{"compound": "MoSSe", "space_group": "#6", "system": "I_Se (site 2 of 4), 1 out of 8", "method": "DFT (LDA)", "remark": "doubtful: it includes the strain energy of another functional's geometry", "substitution energy [eV]": 1.19}
{"compound": "NbSiC2", "space_group": "#160", "system": "Bi_Si, 1 out of 7", "method": "PET-MAD-S 1.6 (machine-learned potential)", "substitution energy [eV]": 3.59}